CrSnS2 (space group R-3m) / AM05 (remark: not the ground state) / electronic density of states near the Fermi level (within about 0.2 eV): 0.482 states/eV per atom / average Fermi velocity: 4.186 10⁵ m/s / near-E_F spin polarization: 71.61 % / largest on-site spin moment: 2.744 Bohr magnetons
Pb4S3Se (space group R3m) / DFT-LDA / average electron effective mass: 0.64 m_e